r2SCAN+rVV10 run on Bi2HfO4Se in P21/c finished: conduction-band density of states effective mass = 0.28 m₀, hole density-of-states effective mass = 3.60 m₀, closest approach in energy of the next band to the lowest conduction band in the vicinity of the CBM = 0.22 eV, effective electron mass mn* in the direction of lowest mass = 0.18 m₀, electron effective mass in the heaviest direction = 0.86 m₀, splitting between the spin-up and spin-down conduction band minima = 0.00 eV
r2SCAN+U run on AgCuRh2O4 in P-3m1 finished: magnetization M = 0.00 Bohr magnetons per atom
DFT (r2SCAN) run on LiLa₂O₂(AsO₄) in P1̄, temperature: 300 finished: κL along the highest-κ direction at room temperature (r2SCAN, BTE) = 5.77 W/mK, direction-averaged phonon thermal conductivity of the isotopically pure crystal at room temperature from the Boltzmann transport equation with r2SCAN = 4.67 W/mK, four-phonon scattering rate of heat-carrying phonons normalized to their total rate at room temperature (Boltzmann equation, r2SCAN functional) = 4.9 %, Λ at κ_cum/κL = 0.5 (r2SCAN phonon BTE, 300 K) = 31.8 nm, lattice thermal conductivity along the a axis at room temperature from the Boltzmann transport equation with r2SCAN = 5.47 W/mK, BTE-calculated b-direction phonon thermal conductivity κph at room temperature in r2SCAN = 5.44 W/mK
r2SCAN+U run on FeAl(BO₃)₂ in R3̄, temperature: 300 (remark: without scattering by spins) finished: lattice thermal conductivity along the most conductive direction at room temperature (BTE, r2SCAN+U) = 22.09 W/mK, κl,avg (300 K, isotopically pure, BTE, r²SCAN+U) = 21.32 W/mK, a-axis lattice thermal conductivity κ_lat at room temperature (r2SCAN+U, phonon BTE) = 22.09 W/mK, b-axis lattice thermal conductivity κl at room temperature from Boltzmann transport theory at the r²SCAN+U level = 22.09 W/mK, lattice thermal conductivity along the c axis at room temperature (BTE, r2SCAN+U) = 18.96 W/mK
r2SCAN+rVV10 run on AlSi₄C₄N in Pmc2₁ finished: rigidity modulus = 184 GPa, modulus of elasticity in tension = 433 GPa
DFT (r2SCAN) run on Pt₂Ga₂O₇ in C2/m finished: mean atomic volume = 13.3 Å^3/atom
DFT (r2SCAN) run on CuSF in P-1 finished: magnetization M = 0.00 Bohr magnetons per atom
a learned potential, harmonic, on a structure that the potential relaxed and DFT didn't run on AlB2-type vanadium diboride in P6/mmm, element: V finished: frequency of the softest zone-centre optic mode with a machine-learning interatomic potential (negative when imaginary) = 492 cm⁻¹, ML-potential frequency of the top Gamma-point phonon excluding the LO shift = 940 cm⁻¹, MLIP-predicted frequency of the softest cell-doubling mode (negative for an unstable mode) = 240 cm⁻¹, wavenumber of the largest imaginary mode from a machine-learned force field (written as negative, 0 if absent) = 0 cm⁻¹, highest phonon frequency from a machine-learned interatomic potential = 973 cm⁻¹, first moment of the normalised phonon DOS from a machine-learned potential = 544 cm⁻¹
DFT (r2SCAN) run on Zr₃TiPt₂N in Fd3̄m, (1 1 1) surface finished: specific surface energy = 2.23 J m⁻²
DFT (r2SCAN) run on Al6SiTe3O20 in Cmmm finished: formation energy from the elements = -2.40 eV atom⁻¹
r2SCAN+rVV10 run on Cs₃AlBi₂ in C2/m finished: formation energy from the elements = -0.49 eV atom⁻¹
hybrid DFT (HSE06) run on ZnInNS in Pmn2₁ finished: calculated energy band gap = 1.48 eV
DFT (r2SCAN) run on CaMgZn₄N₄ in P3̄m1, (011̄3) surface finished: specific surface energy = 1.13 J m⁻²
derived from AMSET without the carriers' screening of phonons (r2SCAN's bands fitted to HSE06's, with spin-orbit coupling), and from the phonons' Boltzmann equation (r2SCAN+rVV10) run on zinc diarsenide in P4₁2₁2, temperature: 300 finished: figure of merit zT at 600 K and optimal electron doping, with κl scaled from its 300 K value = 0.59
DFT (r2SCAN) run on C11b niobium disilicide, spin-orbit: if heavy finished: 300 K resistivity of 8-nm-wide square nanowires from r2SCAN, corrected for spin-orbit interaction where applicable = 28.1 uOhm cm
r2SCAN+DMFT at 600 K with a fixed double counting, paramagnetic, with an assumed rate for phonons run on Ti6MnFe14Si7 in R-3 finished: ρ_DMFT(600 K) = 885 uOhm cm, paramagnetic DMFT Seebeck coefficient at 600 K = -34 μV K⁻¹
DFT (r2SCAN) run on PdSi3P4 in I-42m finished: magnetization M = 0.00 Bohr magnetons per atom
DFT (r2SCAN) run on YMg₃Hf₁₂C₄N₁₂ in R3̄m finished: rigidity modulus = 190 GPa, modulus of elasticity in tension = 453 GPa
DFT (PBEsol) run on Li2In3Ge3 in I-4m2, (103) surface finished: specific surface energy = 0.64 J m⁻²
DFT (r2SCAN) run on Li₃MgGeP₃ in Cc, (1 0 2̄) surface finished: specific surface energy = 0.60 J m⁻²
derived from AMSET without the carriers' screening of phonons (r2SCAN's bands fitted to HSE06's, with spin-orbit coupling), and from the phonons' Boltzmann equation (r2SCAN) run on Y₂Sc₂Te₃Se₂S₂ in P2/m finished: maximum p-type thermoelectric figure of merit at 600 K (κL scaled from 300 K) = 0.18
Boltzmann transport at a constant relaxation time (r2SCAN's bands fitted to HSE06's, with spin-orbit coupling) run on KInO2 in R-3m, temperature: 600, bands: hse06, doping: 21 finished: (S²σ)_max for hole doping (CRTA, τ = 10 fs, T = 600 K) = 77.3 μW/(cm K²), maximum p-type power factor along the best axis at 600 K (τ = 10 fs) = 104.5 μW/(cm K²), best-to-worst-axis S²σ ratio at 600 K, at the hole concentration that maximizes the best-axis S²σ = 4.5
DFT (r2SCAN) run on YGaGe in Cmcm finished: magnetization M = 0.00 Bohr magnetons per atom
DFT (r2SCAN) run on MnPd5 in Cmmm finished: density ρ = 10.90 g/cm^3, energy above the lowest-energy combination of other phases = -4 meV per atom, cohesive energy Ec = 4.21 eV atom⁻¹, electronic density of states at the Fermi level N(EF) = 0.71 per eV per atom
r2SCAN+rVV10 run on ordered CdTe₀.₈S₀.₂ in R3m finished: calculated energy band gap = 0.69 eV
r2SCAN+rVV10 run on Ba₄ZnGaN₄ in Cmmm finished: density ρ = 5.56 g/cm^3, energy above the lowest-energy combination of other phases = 59 meV per atom, cohesive energy Ec = 3.92 eV atom⁻¹, electronic density of states at the Fermi level N(EF) = 0.29 per eV per atom
r2SCAN+rVV10 run on KTl₃Te₂SeS in P2₁ finished: density ρ = 6.96 g/cm^3, energy above the lowest-energy combination of other phases = 40 meV per atom
r2SCAN+rVV10 run on YCuSi₂ in Cmcm, (1 5 0) surface finished: specific surface energy = 1.30 J m⁻²
Boltzmann equation in r2SCAN run on RbSnBi in Pnma, temperature: 300 finished: mean ratio of phonon line width to phonon frequency at room temperature (DFT-BTE, r2SCAN) = 8.40 %
r2SCAN+U run on MgVSiO4 in Imma finished: bulk modulus B = 179 GPa
DFT (r2SCAN) run on Al2Si2O7 in P21/c finished: rigidity modulus = 88 GPa, modulus of elasticity in tension = 221 GPa
hybrid DFT (HSE06) run on ZrTaSiBO₈ in I4̄m2 finished: calculated energy band gap = 4.96 eV